Computed values

compound	system	functional	result
CuPt-ordered In2PAs(11-20) slab	10.6 Å thick film	GGA-PBEsol	EA 4.15 eV
monoclinic silver telluride(010) slab	4.4 Å thick film	r²SCAN	ionization potential (IP) 4.36 eV